When an N atom (in C6H19HfN4; bonded to 2 H and N, and to Si of the surface) of the adsorbed product of the step O-Hf(NEtMe)3* + N2H4 → O-Hf(NEtMe)2(NHNH2)* + HNEtMe (earlier: Hf(NEtMe)4 binds at O-H and loses NEtMe as HNEtMe) on SiO<sub>2</sub>(101) (α-cristobalite, single SiOH: 4.9 nm⁻²) (coverage 0.61 per nm²) is calculated with PBEsol ΔSCF on r2SCAN+rVV10 geometries (remark: not checked against measurements; the product may have lower forms), the N 1s core-level shift with respect to N bound to 2 H and another N in gaseous N<sub>2</sub>H<sub>4</sub> is 0.55 eV. When interstitial C in β-Si3N4 (space group P63/m) (charge -2, on the N site with 3 Si at 1.73 to 1.74 Å, atom: N with 1 C at 1.50 Å and 3 Si at 1.76 to 2.05 Å, part of the defect) is calculated with PBEsol ΔSCF on r2SCAN geometries (remark: such values missed their lab check), the N 1s core-level shift with respect to the site-averaged pristine bulk value is -2.15 eV.